Calculated properties

K4Nb20WO55 in P4/m by DFT-r2SCAN (remark: with most of the surface rearranged) -> average surface energy of the equilibrium crystal shape 0.26 J m⁻², area fraction of the dominant facet family in the Wulff shape 83 %, flatness of the Wulff construction 1, elongation of the crystal's equilibrium form 2.57, equilibrium crystal shape (ECS) sphericity Ψ 0.76, 5 nm particle formation energy -2.735 eV per atom
Y3InAs2Te2 in R-3m by DFT-r2SCAN -> calculated density 5.72 g/cm³, energy above the convex hull of competing phases 26 meV atom⁻¹, cohesive energy (E$_{coh}$) 4.60 eV per atom, N(E$_{F}$) 0.13 per eV per atom
AgAl$_{2}$O$_{4}$ in P2/m, no. 10 by DFT-r2SCAN -> calculated density 4.81 g/cm³, cohesive energy (E$_{coh}$) 5.39 eV per atom
HgIn14Se14 in R3 by r2SCAN+rVV10 -> elongation of the crystal's equilibrium form 1
cinnabar-type HgTe by r2SCAN+rVV10 -> formation energy per atom -0.15 eV per atom; vs experiment: HgTe (F-43m): formation enthalpy -0.165 eV/atom (298 K)
Ag$_{4}$AlTe$_{2}$I$_{3}$ in I$\bar{4}$m2, no. 119 by DD-RSH-CAM with spin-orbit coupling -> calculated E$_{g}$^dir − E$_{g}$ (DD-RSH-CAM) 0.00 eV
RbCuAu$_{4}$ in Cmmm, no. 65 by DFT-r2SCAN -> bulk modulus K 81 GPa
Lu$_{2}$NiAl in Fm$\bar{3}$m, no. 225 by DFT-r2SCAN -> bulk modulus K 86 GPa
Li$_{3}$Ag$_{14}$HBr$_{18}$ in P31m, no. 157, non-spin-polarized by r2SCAN+D4 -> volume 27.4 Å³ per atom
SrLa$_{5}$W$_{2}$O$_{12}$Cl$_{5}$ in P$\bar{1}$, no. 2 by DFT-HSE06 -> calculated band gap 4.59 eV
MgCd$_{2}$As$_{6}$O$_{18}$ in R$\bar{3}$m, no. 166 by r2SCAN+rVV10 -> bulk modulus K 157 GPa
Zn$_{2}$O(SeO$_{3}$) in P2$_{1}$3, no. 198 by DFT-r2SCAN -> calculated density 4.96 g/cm³, energy above the convex hull of competing phases 34 meV atom⁻¹, cohesive energy (E$_{coh}$) 3.67 eV per atom
BiAuO$_{3}$ in Pbcm, no. 57 by DFT-HSE06 -> volume 15.0 Å³ per atom
DySe2 in P4/nmm by DFT-r2SCAN -> elongation of the crystal's equilibrium form 1.13, flatness of the Wulff construction 1, average surface energy of the equilibrium crystal shape 0.46 J m⁻², 5 nm particle formation energy -1.709 eV per atom, equilibrium crystal shape (ECS) sphericity Ψ 0.87, contribution of {001} to the surface area of the equilibrium crystal shape (ECS) 18 %
Ti$_{8}$Sn$_{15}$TeO$_{48}$ in Cmm2, no. 35 by DFT-HSE06 -> calculated band gap with SOC 2.39 eV
Rb$_{2}$HfO$_{2}$(O$_{2}$) in Cmcm, no. 63 by DFT-HSE06 -> calculated band gap 5.12 eV